Computed values

a collision-limit estimate on PBE0-D3(BJ) predicts that the gas-phase reaction ScCp2(iBu) → ScCp2 + iBu (remark: not checked against measurements) has a maximum possible log10 k∞ at 200 °C, k∞ in s⁻¹ of -4.7, a maximum possible log10 k∞ at 300 °C, k∞ in s⁻¹ of -0.2 and a maximum possible log10 k∞ at 400 °C, k∞ in s⁻¹ of 3.0. r2SCAN+rVV10 gives wurtzite GaN with B on 16.7% of the cation sites ((0001) film at -2% biaxial strain, one quasi-random Ga40B8N48 cell) a volume per cation of 19.96 Å^3, a lattice parameter ratio c/a of 1.692, an average internal parameter u of 0.3742 and a σ_∥ (mean in-plane stress, tensile positive) of -10.8 GPa. r2SCAN+rVV10 gives an O atom (bonded to 3 W of the surface; one of 2 alike) of reacted O2 (split into 2 × O (on W)) on bare W(110) surface (adsorbed at an areal density of 0.88/nm²) (remark: other products may be lower) a shortest O–W bond length to the surface of 2.03 Å, a maximum bond length r_max(O–W_surf) of 2.08 Å and a z coordinate relative to the highest non-hydrogen atom of the slab without adsorbate of 1.2 Å. r2SCAN+rVV10 with PBEsol's Born charges and ε∞ predicts that rutile-type TiO2 ((101) film at -1% biaxial strain, space group P21/c, the ideal rutile cell's axes, single domain at 0 K and fixed strain) (remark: this method missed its lab check; undoped rutile TiO2 comes out much too soft) has an out-of-plane dielectric constant between fields of ±1 MV/cm of 252, an electric-field-induced polarisation normal to the film plane at 1 MV/cm of 22.20 μC cm⁻² and an energy density ∫E dP on charging to 1 MV/cm along the surface normal of 9.82 J/cm³. HSE06 on r2SCAN geometries gives the 24 Ga atoms in a-InGaZnO4 cooled at a rate of 270 × 10¹² K/s (quenched sample no. 5, free of defects) (remark: such values missed their lab check; a learned potential made the glass) an avg. ⁷¹Ga QCC magnitude (C_Q, all sites) of 19.9 MHz, a mean absolute ⁷¹Ga C_Q of the 16 GaO4 sites of 19.2 MHz and a mean absolute ⁷¹Ga C_Q of the 8 GaO5 sites of 21.4 MHz. transition-state theory on r2SCAN+rVV10 predicts that the reaction [C6H13S]* + Hf(NMe2)4 → NMe2* + [C6H13S]Hf(NMe2)3 (Hf(NMe2)4 = tetrakis(dimethylamido)hafnium) at a full inhibitor layer of hexanethiol (bound by HexSH + OH* → C6H13S* + H2O; 4.2 per nm²), less one molecule per cell, on amorphous HfO2 with 6.7 OH per nm² (1.19 nm² cell, gas at 10 Pa) (remark: not checked against measurements; from a constrained structure, not a true saddle; one patch of a glass that a learned potential made; the constraint may raise the top; with estimated vibrations) has a k_B T² d ln k/dT for the reaction from the adsorbed state at 250 °C of 1.08 eV, a log10 of the prefactor of the reaction from the adsorbed state in s⁻¹ at 250 °C of 9.6, a base-10 logarithm of the unimolecular rate constant from the adsorbed state in s⁻¹ at 250 °C of -0.8 and a log10 of the reactive sticking probability at 250 °C of -13.5. r2SCAN+rVV10 gives a (001)-oriented freestanding β-Ga2O3 (C2/m) film 6 cation layers thick (indexed on a 12.2 × 3.0 × 5.8 Å cell, 2×1 cell, with 1 × (O added as a peroxide) on each face per 37 Å² cell) (remark: not checked against measurements; rough) an E(triplet) − E(singlet) of 3.1 eV. RPBE//rev-vdW-DF2 predicts that the reaction 3 Rh(CH2CHCH2)(CO)2(g) + 8 SiH3Cl(g) → Rh3Si4(s) + 3 CH3CHCH2(g) + 4 SiCl2(g) + 6 CO(g) + 21/2 H2(g) (remark: this method missed its lab check, putting depositions too far uphill) has a reaction energy (electronic) of 2.57 eV, a reaction Gibbs energy at 200 °C with all gaseous species at partial pressures of 1 bar of -5.48 eV, a reaction Gibbs energy at 300 °C with all gaseous species at partial pressures of 1 bar of -7.02 eV and a reaction Gibbs energy at 400 °C with all gaseous species at partial pressures of 1 bar of -8.57 eV. rev-vdW-DF2 gives the elementary step SiHI2* + * → SiHI* + I* on tetragonal WSi2(112) with Si termination (remark: not checked against measurements) a reaction energy for separately adsorbed reactants and products of -0.55 eV. r2SCAN-D4/SMD//B3LYP-D4 gives the aqueous cleavage of the Y-O bond of YCl2(H2O)-OY(OH)2(H2O) (a cluster model of Y2O3) by OH⁻ (3 further explicit waters, etchant at 1 mol/L, hydrolysis) (remark: this method missed its lab check; includes the metal's uptake of water; the metal may hold too few waters; forms with a further bridge, which can be much lower, were left out) a relative Gibbs energy of the pre-reactive complex (25 °C, separated reactants as zero) of -91.1 kJ/mol and a relative Gibbs energy of the post-reaction complex (25 °C, separated reactants as zero) of -43.3 kJ/mol. rev-vdW-DF2 predicts that the CO adsorbate on the NiAl(110) slab with mixed Al–Ni termination and a pre-existing adlayer of 5.3 Al(CH3) units per nm² (A = 0.94 nm²) has a shortest C–Ni bond length between adsorbate and surface of 1.76 Å and a C–O bond length in the adsorbate of 1.16 Å. DFT (LDA) gives calcium-doped wurtzite ZnO (8.33% of cation sites) (zero pressure, one Zn44Ca4O48 SQS, single-domain state) (remark: not checked against measurements) a piezoelectric stress coefficient e33 of 1.47 C/m², a piezoelectric stress coefficient e31 of -0.67 C/m², a piezoelectric stress coefficient e15 of -0.50 C/m² and an effective piezoelectric stress coefficient e31,f of a clamped film of -1.56 C/m². r2SCAN-D4//ωB97X-D3(BJ) predicts that the vapor-phase exchange reaction of WCl5 with SiH3N(CH3)2 yielding W(N(CH3)2)Cl4 and SiH3Cl (remark: not checked against measurements; strong spin-orbit coupling is left out) has a ΔH‡(298 K) relative to separated reactants on the doublet surface of 1.8 kJ/mol. r2SCAN+rVV10 predicts that a shorted MIM capacitor with a wurtzite AlN(0001) layer and SrIrO3(001) electrodes (SrO termination) (8-cation-layer film, SrIrO3 (cubic perovskite) strained to the film lattice, abrupt monodomain model) (remark: the same calculation in HSE06 missed its lab check; an electrode reconstructed; carriers spilled into the film in r2SCAN+rVV10, so barriers and fields reflect a pinned band edge, not the interface) has an n-type Schottky barrier with polarisation pointing away from the interface of 5.02 eV, an n-type SBH (polarization into the interface) of 1.99 eV, a hole Schottky barrier height with polarization pointing away from the interface of -0.19 eV and a hole barrier height for polarization directed toward the interface of 2.83 eV. scalar-relativistic LDA gives a two-atom system of uncharged He and Sr in free space (ΔE = E_pair − ΣE_atom, lowest electronic state identified) (remark: not checked against measurements) an energy relative to the separated atoms at R = 2.2 Å of 0.507 eV, an energy relative to the separated atoms at R = 2.4 Å of 0.346 eV, an energy relative to the separated atoms at R = 2.6 Å of 0.242 eV, an energy relative to the separated atoms at R = 2.8 Å of 0.167 eV, an energy relative to the separated atoms at R = 3 Å of 0.111 eV and an energy relative to the separated atoms at R = 3.25 Å of 0.062 eV. CCSD(T)//ωB97X-D3(BJ) predicts that the gas-phase dissociation HfF3(NMe2) → HfF2(NMe2) + F (remark: not checked against measurements) has a BDE at 0 K of 6.89 eV.